When an inhibitor layer of trimethylamine (bound by NMe3 → NMe3*) on OH-terminated amorphous Al2O3 (7.2 OH nm⁻²) (1.11 nm² cell) is calculated with HSE06-D3(BJ)//r2SCAN+rVV10 (remark: r2SCAN+rVV10 missed its lab check on layers' densities and losses; another form might fill its gaps; one patch of a glass that a learned potential made; the slab has a lower form; this layer may not form), the areal density at saturation (limit: no sites left, or further molecules bound more than 0.5 eV less strongly than the first) is 0.9 molecules per nm². We ran RPBE//r2SCAN+rVV10 on an inhibitor layer of 1-octanethiol (bound by OctSH → C8H17S* + ½ H2) on pristine Mo(110) (1.54 nm² cell) (remark: r2SCAN+rVV10 missed its lab check on layers' densities and losses) and found that its areal density at saturation (limit: no sites left, or further molecules bound more than 2.0 eV less strongly than the first) is 4.6 molecules per nm². When an inhibitor layer of butanethiol (bound by BuSH + OH* → C4H9S* + H2O) on OH-terminated amorphous HfO2 (6.7 OH nm⁻²) (1.19 nm² cell) is calculated with optB88-vdW//r2SCAN+rVV10 (remark: r2SCAN+rVV10 missed its lab check on layers' densities and losses; one patch of a glass that a learned potential made), the areal density at saturation (limit: no sites left, or further molecules bound more than 0.6 eV less strongly than the first) is 3.3 molecules per nm². We ran HSE06-D3(BJ)//r2SCAN+rVV10 on an inhibitor layer of HCOOH (bound by HCOOH + OH* → CHO2* + H2O) on methylated amorphous SiO2 with 2.8 Si-CH3/nm² and 1.4 OH/nm² (model of SiOCH) (1.45 nm² cell) (remark: r2SCAN+rVV10 missed its lab check on layers' densities and losses; another form might fill its gaps; one patch of a glass that a learned potential made; the full layer is unfavourable at 200 °C and 100 Pa; the slab may have a lower form) and found that its areal density at saturation (limit: no sites left, or further molecules bound more than 0.5 eV less strongly than the first) is 1.4 molecules per nm². We ran rev-vdW-DF2//r2SCAN+rVV10 on an inhibitor layer of 3-hexyne (bound by hexyne → C6H9* + ½ H2) on pristine Ru(0001) (1.57 nm² cell) (remark: r2SCAN+rVV10 missed its lab check on layers' densities and losses) and found that its areal density at saturation (limit: no sites left, or further molecules bound more than 2.0 eV less strongly than the first) is 3.2 molecules per nm². We ran RPBE//r2SCAN+rVV10 on an inhibitor layer of aniline (bound by aniline → C6H6N* + ½ H2) on pristine Cu(111) (1.48 nm² cell) (remark: r2SCAN+rVV10 missed its lab check on layers' densities and losses; the full layer is unfavourable at 200 °C and 100 Pa) and found that its areal density at saturation (limit: no sites left, or further molecules bound more than 0.5 eV less strongly than the first) is 4.0 molecules per nm². When an inhibitor layer of butanethiol (bound by BuSH + NH2* → C4H9S* + NH3) on amorphous Si3N4 with surface densities of 4.3 NH2 and 4.3 NH per nm² (1.16 nm² cell) is calculated with HSE06-D3(BJ)//r2SCAN+rVV10 (remark: r2SCAN+rVV10 missed its lab check on layers' densities and losses; one patch of a glass that a learned potential made; the slab has a lower form; this layer may not form), the areal density at saturation (limit: no sites left, or further molecules bound more than 0.5 eV less strongly than the first) is 3.4 molecules per nm². When an inhibitor layer of hexamethyldisilazane (bound by SiMe3(NHSiMe3) → Si2C6H18N* + ½ H2) on bare TiN(100) surface (1.78 nm² cell) is calculated with r2SCAN+rVV10 (remark: this method missed its lab check on layers' densities and losses; its electronic state is in doubt), the areal density at saturation (limit: no sites left, or further molecules bound more than 0.5 eV less strongly than the first) is 1.7 molecules per nm². When an inhibitor layer of CF3COOH (bound by CF3COOH → C2OF3* + O* + ½ H2) on pristine W(110) (1.48 nm² cell) is calculated with optB88-vdW//r2SCAN+rVV10 (remark: r2SCAN+rVV10 missed its lab check on layers' densities and losses; the first product reacted further), the areal density at saturation (limit: no sites left, or further molecules bound more than 2.0 eV less strongly than the first) is 3.4 molecules per nm².